Simulation summary

HISS gives substitutional Ga on the Si site near the interface of SiO2 on the polar faces of Al0.25Ga0.75N (2.3 Å into the amorphous SiO2 from interface 1, the metal face, (0001), of Al0.25Ga0.75N against SiO2, at a site bonded to 4 O) (remark: one site in one model; involves a charge at which the stack's own anions bond to each other; not converged with the cell's size; the same calculation in HSE06 missed its lab check) an ε(+1/-1) − E_VBM, Al0.25Ga0.75N of 0.82 eV.